According to HSE06, the W_Hf-v_Zr associate in ordered Hf0.5Zr0.5O2 [Pc, monoclinic] (polar orthorhombic phase, Hf and Zr in alternate (001) planes, charge -3, spin 1/2, about C1 symmetry, nucleus: Zr with 7 O at 2.03 to 2.26 Å, 3.75 Å from the atom with the most spin) (remark: not checked against measurements; the sign means little, as η is near 1) has a ⁹¹Zr nuclear quadrupole coupling constant (NQCC) of 32.6 MHz and a η_EFG of 0.93.
At the HSE06 level, the Cl_O-Ta_Zr associate in monoclinic ZrO2 (charge -1, spin 1/2, on the O site with 3 Zr at a mean 2.09 Å, about C1 symmetry, nucleus: Zr with 7 O at 2.07 to 2.30 Å, 3.39 Å from the atom with the most spin) (remark: not checked against measurements; this charge is never the stable one) shows a ⁹¹Zr nuclear quadrupole coupling constant (NQCC) of -23.6 MHz and a η_EFG of 0.80.
At the HSE06 level, the v_O-v_O associate in zircon (ZrSiO4) (charge -1, spin 1/2, about C2 symmetry, nucleus: Zr with 6 O at 2.23 to 2.32 Å, with the most spin) (remark: not checked against measurements; this charge is never the stable one) shows a ⁹¹Zr nuclear quadrupole coupling constant (NQCC) of -21.4 MHz and a η_EFG of 0.13.
At the HSE06 level, Si on Hf's site next to Zr on Hf's site in HfO2 [Pca21] (charge +1, spin 1/2, about C1 symmetry, nucleus: Zr with 7 O at 2.00 to 2.71 Å, part of the defect, 2.71 Å from the atom with the most spin) (remark: the electron may be partly the host's own) shows a ⁹¹Zr nuclear quadrupole coupling constant (NQCC) of -50.3 MHz, a η_EFG of 0.44, a net unpaired spin inside the atomic Voronoi polyhedron of -0.002 electrons, a net s-electron spin within the atom's projector augmented-wave sphere of -0.001 electrons and a d-projected spin magnetization within the atom's PAW sphere of -0.002 electrons.
At the r2SCAN on HSE06 geometries level, the Y_Al-Zr_Al associate in corundum (Al2O3) (charge 0, spin 1/2, about C3 symmetry, nucleus: Zr with 6 O at 2.05 to 2.16 Å, part of the defect and with the most spin) (remark: not checked against measurements) shows a ⁹¹Zr nuclear quadrupole coupling constant (NQCC) of -0.55 MHz.